First-principles data

optB86b-vdW on r²SCAN geometries predicts that V on Cu's site in CuAl2 (I4/mcm) has a magnetic moment on the V atom of 0.83 μ_B.